Simulation summary

LDA predicts that PdPtAg7 [P-6] (remark: doubtful: it includes the strain energy of another functional's geometry) has an energy relative to the composition-weighted average of Pd2Ag7 and Pt2Ag7 in their P-62m forms of -0.640 meV atom⁻¹.